Relaxed structures from a DFT study of As on In's site at the In core of the 30° Shockley partial in InP (F-43m)

They can include metastable forms and reference structures, such as a clean host or a free molecule. Learned potentials proposed many of the starting structures, and made any amorphous part.

The defect in the dipole's cell (AsIn287P288), relaxed in r2SCAN:
576
Lattice="22.3452 -20.4671 0.9988 21.172 20.4671 -0.9253 0 0 16.707" pbc="T T T"
P 13.005 9.791 -0.402
P 27.513 9.779 -0.253
In 15.43 10.641 -0.281
In 29.912 10.632 -0.344
P 15.459 13.211 -0.265
In 17.968 3.835 -0.15
P 17.894 6.388 -0.225
P 25.141 6.374 -0.191
In 20.31 7.227 -0.188
In 27.54 7.229 -0.244
P 20.284 9.783 -0.206
In 22.696 10.629 -0.199
P 22.699 13.185 -0.163
In 17.889 14.042 -0.176
In 25.105 14.036 -0.196
In 25.207 3.821 -0.123
P 17.96 16.603 -0.088
P 25.13 16.59 -0.114
In 20.386 17.471 -0.062
In 15.861 0.44 0.041
In 22.95 0.413 0.027
P 13.524 -0.483 0.146
In 20.704 -2.985 0.174
In 13.55 -3.036 0.297
In 27.989 -2.988 0.253
P 30.53 -7.224 0.397
P 32.995 -3.742 0.401
In 11.179 -6.569 0.486
In 32.95 -6.335 0.494
P 11.228 -4.055 0.498
P 8.742 -7.295 0.62
In 6.348 -3.009 0.74
In 35.437 -2.933 0.864
P 6.389 -0.446 0.871
In 4.056 0.468 0.988
P 42.932 -0.435 1.086
In 40.536 0.429 1.145
P 4.404 3.002 1.243
P 35.638 -0.399 1.277
In 6.859 3.83 1.307
P 6.92 6.389 1.421
In 35.926 3.892 1.525
P 9.973 -0.64 1.639
P 35.972 6.437 1.56
In 9.36 7.203 1.62
P 11.891 2.92 1.721
P 33.525 3.117 1.688
In 31.141 7.284 1.71
P 31.135 9.826 1.731
In 11.794 10.666 1.669
In 14.301 3.822 1.849
P 14.243 6.381 1.766
P 28.761 6.386 1.833
P 16.65 9.791 1.817
In 26.309 10.63 1.844
In 28.813 3.832 1.908
P 21.524 6.377 1.908
In 16.665 7.23 1.851
In 23.932 7.225 1.899
P 23.904 9.78 1.886
In 19.071 10.632 1.88
P 19.091 13.192 1.914
P 26.305 13.184 1.878
In 21.506 14.045 1.934
P 31.278 -0.457 1.997
P 19.186 2.975 1.96
P 26.424 2.969 1.966
In 21.595 3.822 1.976
P 21.564 16.603 2.023
In 23.977 17.469 1.999
P 24.181 -0.443 2.118
In 12.244 0.409 2.148
In 19.355 0.426 2.139
In 26.575 0.418 2.091
In 21.933 -16.618 2.244
P 16.955 -0.428 2.189
P 19.519 -17.483 2.289
P 22.002 -14.062 2.332
In 24.421 -13.212 2.341
In 21.996 -6.393 2.342
P 21.93 -3.838 2.267
In 17.105 -2.98 2.302
In 24.34 -2.995 2.277
In 33.526 0.65 2.319
In 17.204 -13.187 2.4
P 24.443 -10.652 2.372
P 17.203 -10.637 2.427
In 19.613 -9.791 2.377
In 26.865 -9.811 2.419
P 19.585 -7.237 2.359
P 26.855 -7.25 2.389
In 14.756 -6.404 2.449
P 14.712 -3.85 2.41
P 29.232 -3.842 2.366
In 31.647 -2.962 2.413
In 29.276 -6.404 2.467
In 9.964 -3.103 2.482
P 31.726 -10.685 2.563
In 12.376 -9.816 2.569
P 12.36 -7.27 2.611
P 34.165 -7.22 2.607
In 7.536 -6.441 2.717
In 36.6 -6.41 2.825
P 7.56 -3.89 2.779
In 7.819 0.426 2.806
P 36.67 -3.848 2.922
In 39.115 -3.014 3.015
P 2.966 -0.439 3.095
In 0.58 0.436 3.145
P 39.379 -0.464 3.233
In 37.001 0.377 3.338
P 8.131 2.925 3.379
P 37.103 2.958 3.567
P 10.582 6.306 3.73
In 34.777 7.278 3.662
In 10.59 3.719 3.751
In 32.379 3.987 3.805
P 32.351 6.511 3.798
In 12.998 7.207 3.837
P 13.005 9.783 3.775
In 29.926 10.657 3.832
In 27.551 7.241 3.923
P 27.526 9.793 3.922
In 15.431 10.626 3.902
P 15.461 13.191 3.922
P 15.527 2.97 3.975
P 30.041 2.968 3.973
In 17.95 3.819 4.031
In 25.214 3.825 4.047
P 17.885 6.378 3.954
P 25.152 6.38 3.984
In 20.303 7.224 3.99
P 20.284 9.783 3.971
In 22.697 10.636 3.977
P 22.713 13.195 4.014
In 17.885 14.033 4.008
In 25.123 14.054 3.98
In 30.131 0.393 4.129
P 22.818 2.969 4.072
P 17.952 16.593 4.106
P 25.186 16.614 4.063
In 20.373 17.46 4.124
P 27.747 -0.453 4.211
P 20.592 -0.436 4.217
In 15.663 0.425 4.24
In 22.984 0.419 4.202
P 23.126 -17.474 4.329
In 25.55 -16.614 4.338
In 18.322 -16.621 4.389
P 25.626 -14.057 4.433
In 20.803 -13.205 4.428
P 23.208 -7.243 4.438
P 18.322 -3.839 4.384
P 25.564 -3.848 4.383
In 20.722 -2.988 4.351
In 27.978 -2.999 4.426
P 13.225 -0.437 4.372
P 18.392 -14.062 4.471
In 28.054 -13.213 4.501
P 20.814 -10.647 4.463
P 28.089 -10.649 4.518
In 16.007 -9.793 4.526
In 23.229 -9.8 4.458
P 15.979 -7.246 4.521
In 18.382 -6.392 4.451
In 25.627 -6.406 4.466
In 13.479 -2.985 4.477
P 13.606 -10.652 4.623
In 30.518 -9.804 4.632
P 30.532 -7.226 4.571
P 32.992 -3.732 4.55
In 11.115 -6.356 4.672
In 32.95 -6.323 4.665
P 11.061 -3.768 4.692
P 8.736 -7.261 4.797
In 6.434 -3.003 4.911
In 35.459 -2.981 5.011
P 6.728 -0.444 5
In 4.282 0.425 5.138
In 33.601 0.656 5.127
P 42.897 -0.448 5.286
In 40.522 0.432 5.354
P 4.437 2.981 5.412
P 35.843 -0.474 5.46
In 6.88 3.812 5.463
P 6.929 6.376 5.585
In 35.963 3.911 5.663
P 35.986 6.452 5.735
In 9.363 7.2 5.788
In 11.793 10.663 5.842
P 11.841 2.883 5.928
P 33.578 3.105 5.862
P 14.229 6.359 5.949
In 31.136 7.303 5.898
P 31.132 9.84 5.915
In 14.271 3.792 6.039
In 28.811 3.838 6.031
P 28.759 6.393 6.006
In 16.654 7.217 6.031
P 16.646 9.781 6.002
In 26.308 10.626 6.017
P 19.189 2.976 6.132
P 26.424 2.971 6.141
In 21.596 3.823 6.148
P 21.526 6.377 6.082
In 23.933 7.224 6.07
P 23.902 9.778 6.061
In 19.068 10.626 6.059
P 19.092 13.188 6.096
P 26.3 13.177 6.059
In 21.508 14.044 6.109
P 31.489 -0.377 6.217
P 21.57 16.604 6.199
In 23.982 17.478 6.162
P 16.974 -0.436 6.287
P 24.17 -0.444 6.317
In 19.368 0.426 6.277
In 26.557 0.42 6.287
In 21.931 -16.612 6.425
P 19.519 -17.479 6.464
P 22.003 -14.056 6.511
In 24.419 -13.199 6.519
P 24.446 -10.641 6.549
P 19.585 -7.233 6.545
In 21.997 -6.392 6.524
P 14.713 -3.856 6.537
P 21.929 -3.837 6.454
P 29.26 -3.82 6.532
In 17.104 -2.986 6.459
In 24.34 -2.996 6.457
In 17.219 -13.179 6.57
P 17.208 -10.63 6.611
In 19.618 -9.787 6.557
In 26.87 -9.801 6.598
P 26.866 -7.237 6.564
In 14.761 -6.407 6.606
In 29.289 -6.387 6.637
In 31.675 -2.915 6.567
In 12.099 0.397 6.567
P 31.726 -10.689 6.738
In 12.377 -9.816 6.7
P 12.362 -7.272 6.699
P 34.161 -7.224 6.778
In 7.532 -6.458 6.911
In 9.928 -3.1 6.92
In 36.599 -6.426 7.009
P 7.53 -3.912 7.001
P 36.663 -3.863 7.103
In 39.102 -3.01 7.201
P 2.99 -0.426 7.197
In 7.679 0.445 7.23
In 0.593 0.436 7.29
P 39.356 -0.457 7.449
In 37 0.46 7.517
P 8.086 2.964 7.58
P 9.929 -0.631 7.749
P 37.123 3.007 7.736
In 34.771 7.304 7.824
In 10.56 3.741 7.944
In 32.351 3.943 7.916
P 10.573 6.322 7.91
P 32.362 6.476 7.968
In 12.994 7.213 8.014
P 13.004 9.79 7.952
In 29.915 10.63 8.024
P 15.556 2.973 8.148
P 30.007 3.009 8.141
P 17.893 6.388 8.13
In 27.541 7.234 8.095
P 20.284 9.782 8.148
P 27.514 9.782 8.099
In 15.43 10.634 8.085
P 15.458 13.203 8.114
In 30.174 0.464 8.232
P 22.808 2.967 8.249
In 17.966 3.835 8.203
In 25.204 3.823 8.217
P 25.142 6.376 8.162
In 20.309 7.227 8.164
In 22.696 10.629 8.152
P 22.7 13.184 8.192
In 17.887 14.041 8.187
In 25.106 14.035 8.157
P 25.132 16.589 8.241
P 17.955 16.605 8.289
In 20.384 17.469 8.304
P 20.549 -0.43 8.402
P 27.806 -0.44 8.374
In 15.859 0.44 8.393
In 22.954 0.415 8.391
P 23.131 -17.475 8.503
In 25.559 -16.616 8.501
In 20.707 -2.982 8.53
P 13.521 -0.483 8.499
In 18.357 -16.607 8.571
P 18.401 -14.053 8.649
P 25.628 -14.058 8.601
In 20.811 -13.198 8.608
P 20.822 -10.642 8.64
In 23.237 -9.795 8.637
P 23.219 -7.238 8.615
In 18.369 -6.385 8.63
In 25.636 -6.397 8.641
P 18.3 -3.83 8.563
P 25.581 -3.837 8.558
In 27.998 -2.993 8.589
In 28.059 -13.226 8.669
P 28.088 -10.658 8.693
In 15.992 -9.785 8.702
P 15.96 -7.233 8.701
P 30.524 -7.233 8.746
P 32.967 -3.755 8.72
In 13.55 -3.036 8.651
P 13.579 -10.617 8.798
In 30.515 -9.812 8.808
In 11.179 -6.568 8.842
In 32.944 -6.348 8.84
P 11.227 -4.054 8.852
P 8.743 -7.296 8.981
In 6.35 -3.008 9.094
In 35.415 -3.024 9.174
P 6.391 -0.446 9.229
In 4.059 0.468 9.349
P 35.709 -0.46 9.547
P 42.927 -0.437 9.47
In 40.532 0.428 9.552
P 4.404 3.002 9.6
In 6.86 3.831 9.661
In 35.99 3.933 9.831
P 6.92 6.389 9.776
In 33.537 0.662 9.905
P 35.977 6.463 9.898
P 9.973 -0.641 9.996
P 33.571 3.141 10.015
In 9.36 7.203 9.975
In 11.793 10.666 10.023
P 11.891 2.92 10.075
P 14.242 6.382 10.12
In 31.155 7.263 10.083
P 31.141 9.808 10.099
In 14.3 3.823 10.202
In 28.78 3.864 10.209
P 28.757 6.408 10.184
In 16.665 7.228 10.208
In 23.929 7.227 10.248
P 16.652 9.789 10.181
P 23.903 9.781 10.239
In 19.073 10.63 10.235
In 26.308 10.63 10.196
P 26.306 13.183 10.231
P 19.183 2.975 10.312
P 26.412 2.97 10.313
In 21.591 3.823 10.327
P 21.522 6.377 10.26
P 19.093 13.19 10.272
In 21.508 14.042 10.29
P 31.374 -0.442 10.387
P 21.568 16.6 10.382
In 23.981 17.467 10.355
P 16.951 -0.429 10.543
P 24.202 -0.438 10.48
In 12.244 0.41 10.502
In 19.349 0.426 10.493
In 26.599 0.421 10.456
In 21.94 -16.616 10.606
P 21.937 -3.833 10.622
In 24.349 -2.991 10.632
P 19.524 -17.481 10.654
P 22.003 -14.059 10.691
In 17.218 -13.177 10.744
In 24.423 -13.208 10.696
P 24.446 -10.648 10.728
In 19.617 -9.786 10.729
P 19.589 -7.233 10.714
P 26.861 -7.241 10.742
In 22.001 -6.389 10.697
P 29.244 -3.827 10.713
In 17.104 -2.981 10.656
P 17.206 -10.63 10.778
In 26.868 -9.805 10.773
In 14.755 -6.406 10.804
In 29.283 -6.397 10.815
P 14.711 -3.852 10.765
In 9.965 -3.103 10.837
In 31.671 -2.994 10.763
P 31.725 -10.684 10.919
In 12.378 -9.821 10.923
P 12.36 -7.275 10.967
P 34.159 -7.218 10.96
In 7.536 -6.439 11.073
P 7.562 -3.89 11.133
In 36.588 -6.391 11.193
In 7.823 0.427 11.161
P 36.625 -3.809 11.299
In 39.081 -3.002 11.373
P 2.968 -0.44 11.457
In 0.583 0.437 11.515
P 39.239 -0.436 11.61
In 36.863 0.486 11.691
P 8.133 2.927 11.733
P 37.086 3.021 11.924
In 34.776 7.255 12.017
In 10.592 3.721 12.104
In 32.326 3.876 12.124
P 10.583 6.308 12.084
P 13.005 9.788 12.13
P 32.371 6.415 12.162
In 12.999 7.21 12.192
In 29.925 10.655 12.188
P 15.526 2.969 12.328
P 29.967 3.022 12.312
P 17.886 6.375 12.308
P 25.145 6.383 12.336
In 20.303 7.222 12.344
In 27.541 7.246 12.277
P 20.286 9.781 12.325
P 27.523 9.796 12.276
In 15.428 10.639 12.258
In 22.698 10.633 12.331
P 15.454 13.21 12.282
In 25.125 14.051 12.334
P 22.812 2.969 12.422
In 17.95 3.817 12.385
In 25.205 3.832 12.396
P 22.716 13.192 12.368
In 17.883 14.041 12.359
P 25.191 16.612 12.416
In 22.978 0.419 12.55
In 30.19 0.499 12.451
P 17.941 16.603 12.452
In 20.367 17.463 12.475
P 20.588 -0.439 12.567
P 27.825 -0.433 12.568
In 15.661 0.424 12.594
P 23.128 -17.474 12.69
In 25.553 -16.611 12.695
P 18.32 -3.844 12.737
P 25.583 -3.833 12.738
In 20.721 -2.991 12.704
P 13.222 -0.438 12.726
In 18.341 -16.607 12.75
P 18.385 -14.053 12.827
P 25.626 -14.054 12.789
In 20.801 -13.199 12.784
P 20.815 -10.642 12.817
In 23.232 -9.794 12.813
P 23.216 -7.235 12.793
In 18.378 -6.397 12.806
In 25.637 -6.394 12.821
In 13.479 -2.987 12.831
In 28.001 -2.986 12.78
In 28.054 -13.211 12.856
P 28.088 -10.646 12.873
In 16.001 -9.806 12.881
P 15.976 -7.256 12.875
P 30.524 -7.222 12.927
P 32.955 -3.749 12.92
P 13.6 -10.674 12.978
In 30.515 -9.803 12.988
In 11.116 -6.359 13.027
In 32.945 -6.347 13.026
P 11.061 -3.771 13.046
P 8.736 -7.263 13.152
In 6.436 -3.002 13.263
In 35.37 -2.927 13.378
P 6.734 -0.443 13.354
In 4.291 0.427 13.491
P 42.854 -0.441 13.633
In 40.47 0.437 13.702
P 35.484 -0.309 13.779
P 4.442 2.982 13.765
In 6.884 3.815 13.817
P 6.932 6.379 13.939
In 35.933 3.857 14.061
P 35.944 6.403 14.102
In 9.365 7.204 14.142
P 33.507 2.958 14.217
In 31.14 7.278 14.243
In 11.796 10.668 14.198
P 11.842 2.883 14.282
P 14.23 6.359 14.302
P 31.135 9.818 14.259
In 14.272 3.792 14.393
In 28.779 3.858 14.425
P 21.525 6.375 14.436
P 28.751 6.403 14.36
In 16.654 7.217 14.383
In 23.931 7.224 14.427
P 16.648 9.782 14.351
P 23.902 9.777 14.416
In 19.07 10.627 14.409
In 26.306 10.624 14.374
P 19.094 13.188 14.441
P 26.3 13.175 14.414
P 31.529 -0.31 14.529
P 19.19 2.974 14.485
P 26.405 2.97 14.49
In 21.597 3.822 14.503
In 21.509 14.044 14.459
P 21.572 16.603 14.543
In 23.984 17.478 14.511
P 16.971 -0.439 14.64
In 19.364 0.424 14.628
In 26.554 0.42 14.623
P 24.168 -0.446 14.655
P 19.509 -17.477 14.827
In 21.927 -16.61 14.781
P 21.929 -3.841 14.806
In 17.102 -2.989 14.812
In 24.34 -2.997 14.81
P 21.999 -14.053 14.866
In 17.189 -13.209 14.932
In 24.418 -13.194 14.874
P 24.45 -10.635 14.903
In 19.604 -9.8 14.911
P 19.58 -7.244 14.898
P 26.879 -7.22 14.92
In 21.993 -6.397 14.877
P 14.711 -3.861 14.891
P 29.284 -3.774 14.899
In 12.103 0.399 14.923
As 33.625 0.713 14.929
P 17.192 -10.655 14.966
In 26.875 -9.788 14.953
In 14.76 -6.413 14.96
In 29.305 -6.36 14.999
In 31.718 -2.917 14.98
P 31.728 -10.683 15.092
In 12.376 -9.827 15.056
P 12.361 -7.282 15.053
P 34.163 -7.217 15.139
In 7.529 -6.454 15.262
In 9.928 -3.101 15.274
In 36.588 -6.372 15.355
P 7.53 -3.909 15.354
P 36.628 -3.792 15.45
In 39.089 -2.999 15.545
P 2.989 -0.426 15.539
In 0.593 0.437 15.622
In 7.681 0.447 15.584
P 39.264 -0.441 15.775
In 36.877 0.436 15.904
P 8.089 2.965 15.933
P 9.931 -0.631 16.1
P 37.09 2.987 16.124
In 34.762 7.288 16.204
In 10.562 3.742 16.298
In 32.339 3.919 16.333
P 10.574 6.323 16.262
P 32.354 6.455 16.311
In 12.996 7.214 16.367
P 15.557 2.973 16.502
P 29.987 2.996 16.497
In 30.15 0.451 16.612
P 22.809 2.965 16.604
P 27.776 -0.442 16.706
P 20.546 -0.433 16.75
P 23.132 -17.475 16.852
In 18.325 -16.615 16.93
In 25.56 -16.614 16.851
P 18.298 -3.834 16.915
P 25.576 -3.841 16.912
P 18.386 -14.061 17.007
P 25.629 -14.057 16.953
In 20.799 -13.204 16.962
In 28.061 -13.223 17.021
P 28.091 -10.654 17.046
P 20.816 -10.648 16.994
In 23.231 -9.799 16.99
P 23.215 -7.242 16.968
In 18.365 -6.389 16.983
In 25.633 -6.399 16.996
In 15.987 -9.793 17.059
P 15.957 -7.24 17.054
P 13.576 -10.63 17.154
In 30.517 -9.805 17.161
